Computed values

One triplet O2 molecule in densified amorphous SiO2 (at one cell's lowest site, centred 2.96 Å from the nearest atom of the undisturbed glass, closest contact O to O 2.88 Å) was studied in rev-vdW-DF2 on r2SCAN+rVV10 geometries (remark: not checked against measurements; the glass is a bond-switching model; the search can miss sites where the gas takes an electron or reacts), where its E_sol (vs. free gas, < 0 if bound) equals -0.21 eV.

Zn_Ta in TaSi2 in P6222 was studied in RPBE on r2SCAN geometries (remark: not checked against measurements), where its dissolution energy of Zn with elemental bulk Zn and Ta as reference states equals 3.51 eV.

an Ir atom dissolved interstitially in amorphous SiO2 (charge 0, mean over cells' lowest sites) was studied in r2SCAN+rVV10 on r2SCAN geometries (remark: not checked against measurements; a learned potential made the glass), where its insertion energy relative to bulk Ir equals 4.86 eV and its solution energy relative to a free iridium atom equals -2.72 eV.

an additional Ru atom in organosilicate glass (SiCOH) with a 25% fraction of CH2 bridging groups (charge +1, Fermi level at mid-gap, mean over cells' lowest sites) was studied in HSE06 on r2SCAN geometries (remark: not checked against measurements; the glass is a bond-switching model), where its solution energy relative to a free ruthenium atom equals -0.98 eV.

Interstitial F in Ni2Si in Pnma (most stable site, F next to 1 Si and 3 Ni, F taken from HF with release of H2) was studied in r²SCAN (remark: not checked against measurements), where its solution energy E_sol excluding zero-point energy equals 3.88 eV and its heat of solution with zero-point correction equals 3.82 eV.

Within PBEsol on rescaled r2SCAN geometries, He trapped at a vacancy of Al in RuAl in Pm-3m (He next to 7 Al and 7 Ru, one Ru atom moved from its own site to a site of Al, including the vacancy's formation, He taken from He gas, removed Al referred to the pure element) (remark: not checked against measurements) is found to have a solution energy E_sol excluding zero-point energy of 5.35 eV and a ΔE_sol (with r2SCAN ZPE correction) of 5.43 eV.

an Li atom dissolved interstitially in amorphous Ti37Al27C36 (relaxed from the largest voids, mean over sites) was studied in PBEsol on r2SCAN geometries (remark: not checked against measurements; a learned potential made the glass), where its insertion energy relative to bulk Li equals 0.03 eV.

W on Ta's site in TaC in Fm-3m was studied in RPBE on r2SCAN geometries (remark: not checked against measurements), where its dissolution energy of W with elemental bulk W and Ta as reference states equals 1.76 eV.

an extra Ag atom in amorphous Na2Si2O5 (charge +2, Fermi level at mid-gap, mean over cells' lowest sites) was studied in DD-PBE0 on r2SCAN geometries (remark: not checked against measurements; a learned potential made the glass), where its solution energy relative to a free silver atom equals 0.78 eV.

Within PBEsol on r2SCAN geometries, an Pd atom dissolved interstitially in amorphous Ti42C17N41 (relaxed from the largest voids, mean over sites) (remark: not checked against measurements; a learned potential made the glass; the glass settled further at some sites) is found to have an insertion energy relative to bulk Pd of 0.14 eV.

Co_i in MoN in Pnma was studied in optB86b-vdW on r2SCAN geometries (remark: not checked against measurements; the perfect host can distort, which makes this less sure), where its E_sol(Co) vs. bulk Co equals 3.59 eV.

Within r2SCAN on r2SCAN+rVV10 geometries, one Kr atom in amorphous-phase AlN (at one cell's lowest site, centred 2.15 Å from the nearest atom of the undisturbed glass, closest contact Kr to N 2.49 Å) (remark: not checked against measurements; a learned potential made the glass) is found to have an E_sol (vs. free gas, < 0 if bound) of 5.12 eV.